Simulation summary

β-phase Si3N4(0001) with surface group densities of 6.0 nm⁻² (NH2) and 6.0 nm⁻² (NH), reaction N-Hf(NMe2)3* + NH3 + NH3 → N-Hf(NH2)(NMe2)2* + HNMe2 + NH3 (co-reactant's ligand exchange; following N-H* + Hf(NMe2)4 → N-Hf(NMe2)3* + HNMe2; the grafted Hf is bonded to one NH and one NH2 of the surface), A = 1.50 nm² per surface cell by HSE06-D3(BJ)//r2SCAN+rVV10 (remark: r2SCAN+rVV10 missed its lab check on barriers) -> forward reaction barrier from the adsorbed state 1.16 eV, apparent activation energy (TS relative to the separated reactants) 0.07 eV, reverse barrier from the adsorbed products 0.55 eV, overall kinetic barrier for reaction and desorption (largest cumulative climb between any state and a later one) 1.19 eV
amorphous SiO2 with 4.1 OH/nm², reaction C5H9O2* + H2 → tBuCOOH + H* at a full inhibitor layer of pivalic acid (bound by tBuCOOH + OH* → C5H9O2* + H2O; 2.8 per nm²), A = 1.45 nm² per cell by ωB97M-V//r2SCAN+rVV10 (remark: r2SCAN+rVV10 missed its lab check on layers' densities and losses; one patch of a glass that a learned potential made; the slab has a lower form) -> transition-state energy relative to the adsorbed state 2.08 eV, apparent barrier (transition state vs. separated reactants) 1.95 eV, adsorbed-product state energy with respect to the isolated reactants 0.56 eV, reaction energy between isolated reactants and isolated products 1.18 eV, energy cost of desorbing the volatile by-product 0.61 eV